Calculated properties

N-vacancy center plus extra H in the near-interface region of the Si₃N₄/Si(001) structure, z = 2.1 Å into amorphous Si₃N₄, with z = 0 at interface 1; HISS (remark: one site in one model; a lower state of another sort isn't counted; not checked against measurements); binding energy (positive if bound) relative to a free H atom (charge +1 before and after): 2.28 eV
interstitial H in amorphous In-Ga-Zn oxide (In:Ga:Zn = 2:3:1), 174-atom sample no. 1, Fermi level at the conduction band minimum, against ½H2; r²SCAN (remark: a learned potential made the glass; the activation energy is too high, to judge by measurements); lowest formation energy plus long-range migration barrier (charge +1): 0.25 eV
amorphous Ga-Zn oxide (Ga:Zn = 1:5), O atom (neighbours Zn at 1.95 Å (which has 4 O), Zn at 1.95 Å (4 O), Zn at 1.96 Å (4 O), Zn at 2.05 Å (4 O)), defect-free, quenched sample 4, 1 eV broadening, energy scale calibrated to ZnO's measured peak; r2SCAN with half a core hole (remark: not checked against measurements; a learned potential made the glass); peak cross-section of the O K-edge absorption (1st of 2 peaks): 1.16 Mb; peak cross-section of the O K-edge absorption (2nd of 2 peaks): 1.42 Mb
reaction SiH₃CH₃* → SiH₂CH₃* + H* on Si-terminated tetragonal WSi₂(112) precovered with 4.0 N(CH₃)₂ per nm², A = 1.24 nm²; rev-vdW-DF2 (remark: this method missed its lab check on clean surfaces' barriers; it binds differently on the clean surface); energy of the transition state less that on the clean surface, both relative to the gas: 0.64 eV
lone Pt adatom on Pt(111) capped with one pseudomorphic Ru monolayer; PBEsol (remark: the added element's arrangement is assumed); distance to the nearest Ru atom (at its lowest site): 2.46 Å; height above the clean surface's outermost atom (at its lowest site): 1.60 Å; Bader charge (at its lowest site): -0.35 e; magnitude of its Hirshfeld spin moment (at its lowest site): 0.00 μB; energy in the hcp hollow less that in the fcc hollow: -0.070 eV
m-HfO₂(-111) surface with mixed hydroxylation, 2.3 bridging and 2.3 terminal OH per nm², reaction O-H* + Sn(NMe2)4 → O-Sn(NMe2)3* + HNMe2 (first ligand exchange), surface supercell of 1.31 nm²; ωB97M-V//r2SCAN+rVV10 (remark: r2SCAN+rVV10 missed its lab check on barriers; the path ends above the lowest product, and the step's own rise may be far lower); overall barrier (largest rise from any state to a later one, desorption included): 0.65 eV
germanium nitride (Ge₃N₄) [P6₃/m], β-Si₃N₄-type phase, tensile loading in the [0001] direction, all other stresses zero; RPBE; true tensile stress (at 1% tensile strain): 3.32 GPa; true tensile stress (at 2.5% tensile strain): 7.86 GPa; true tensile stress (at 5% tensile strain): 14.6 GPa; true tensile stress (at 7.5% tensile strain): 20.0 GPa; true tensile stress (at 10% tensile strain): 24.2 GPa; true tensile stress (at 12.5% tensile strain): 27.3 GPa
the gas-phase dissociative electron attachment e⁻ + BBr3(py) → BBr3⁻ + pyridine, py: pyridine; CCSD(T)//ωB97X-D3(BJ) (remark: not checked against measurements); thermochemical threshold energy at 0 K: 0.39 eV